[AM05] Hf2NbMoC4 in R3m, (11-20) surface, 4.8 Å film: density of states within about 0.2 eV of the Fermi level = 0.452 states/eV per atom
[LDA] GaSb in I-4m2: density of states within about 0.2 eV of the Fermi level = 0.404 states/eV per atom, mean Fermi velocity = 11.70 10⁵ m/s
[r²SCAN+SOC] Mg2Au4CuSn (10-10) surface in R-3m, 6.6 Å film (remark: doubtful): density of states within about 0.2 eV of the Fermi level = 0.341 states/eV per atom
[GGA-PBEsol] Sc2BiS in R-3m: density of states within about 0.2 eV of the Fermi level = 0.614 states/eV per atom, mean Fermi velocity = 3.922 10⁵ m/s, shear modulus (Hill average) = 39.09 GPa, Young's modulus (Hill average) = 101.5 GPa, elastic constant C11 = 122.5 GPa, elastic constant C12 = 48.45 GPa
[GGA-PBEsol] AgAl3 (1 0 0) surface in Pmmn, 8.7 Å film: density of states within about 0.2 eV of the Fermi level = 0.380 states/eV per atom
[GGA-PBEsol] Nb2Pd in I4/mcm, (101) surface, 7.9 Å film: density of states within about 0.2 eV of the Fermi level = 1.140 states/eV per atom
[r²SCAN+SOC] Ca2Pd2Bi in C2/c, (010) surface, 5.6 Å film (remark: doubtful): density of states within about 0.2 eV of the Fermi level = 0.415 states/eV per atom
[HSE] Cs3PtO4 (1 0 0) surface in I4/mmm, 6.7 Å film (remark: doubtful: the cells may be in different spin or electronic states, so their differences needn't come from the stated change): density of states within about 0.2 eV of the Fermi level = 0.616 states/eV per atom
[HSE] VW3CN3 (11-20) surface in P3m1, 4.3 Å film: density of states within about 0.2 eV of the Fermi level = 0.516 states/eV per atom
[r²SCAN] Sc3RhAl3Si2 (10-10) surface in P-62m, 17.1 Å film: density of states within about 0.2 eV of the Fermi level = 0.342 states/eV per atom
[HSE] HfZrGe2 in Pmc21, (010) surface, 5.3 Å film: density of states within about 0.2 eV of the Fermi level = 0.842 states/eV per atom
[r²SCAN] Nb8Fe in Fmmm: density of states within about 0.2 eV of the Fermi level = 0.946 states/eV per atom
[LDA] Ba4Mg3 (1 0 1) surface in I4/mmm, 12.5 Å film: density of states within about 0.2 eV of the Fermi level = 0.937 states/eV per atom
[r²SCAN+SOC] AuSnSb in P213, (001) surface, 6.6 Å film (remark: doubtful: the cells may differ in a second way, such as a distortion that only some of them made, so their differences needn't come from the stated change): density of states within about 0.2 eV of the Fermi level = 0.263 states/eV per atom
[GGA-PBEsol] Ag2CuAl4 (0 1 0) surface in Imm2, 5.8 Å film (remark: doubtful: the cell's symmetry or starting geometry may have kept it from a lower structure): density of states within about 0.2 eV of the Fermi level = 0.440 states/eV per atom
[HSE] La3Pt4Ge2 in C2/m, (010) surface, 8.6 Å film: density of states within about 0.2 eV of the Fermi level = 0.545 states/eV per atom
[HSE] Hf3Ti3Ge2Si in P-62m: density of states within about 0.2 eV of the Fermi level = 0.368 states/eV per atom
[r²SCAN] Y6Al2N (1 1 1) surface in Fm-3m, 11.0 Å film: density of states within about 0.2 eV of the Fermi level = 1.010 states/eV per atom
[HSE] V4Al3 (1 0 0) surface in I4/mmm, 7.8 Å film: density of states within about 0.2 eV of the Fermi level = 0.484 states/eV per atom
[r²SCAN] SrRuGa, (101)-oriented slab, about 8 Å thick (on the ordered crystal's own axes), with Sn for the outermost Ga: density of states within about 0.2 eV of the Fermi level = 0.766 states/eV per atom
[r²SCAN+SOC] rock-salt ScAs in Fm-3m, (001) surface, 10.8 Å film: density of states within about 0.2 eV of the Fermi level = 0.083 states/eV per atom
[WC] NbIr in P4/mmm, (101) surface, 11.4 Å film (remark: doubtful: the cells may differ in a second way, such as a distortion that only some of them made, so their differences needn't come from the stated change): density of states within about 0.2 eV of the Fermi level = 0.641 states/eV per atom
[r²SCAN] Fe2PtAu, (110)-oriented slab, about 8 Å thick, with Li for the outermost Au: density of states within about 0.2 eV of the Fermi level = 0.595 states/eV per atom, spin polarisation near the Fermi level = -58.72 %, largest spin moment on one atom = 3.270 μB
[BLYP] CuO2Br, (11-20)-oriented slab, about 9 Å thick (on the ordered crystal's own axes): density of states within about 0.2 eV of the Fermi level = 0.749 states/eV per atom, largest spin moment on one atom = 0.006 μB